Calculated properties

CsRbTeF6 (space group P3, #143), +1% (0001) biaxial strain | PBEsol | volume 19.0 Å³/atom